Compound  Case  Functional  Remark  E_vac − E_CBM [eV]
Sn2Ge2P2IBr  two-dimensional (2D) nanosheet, in-plane εxx = εyy = -1.5%  GGA-PBEsol  doubtful  4.32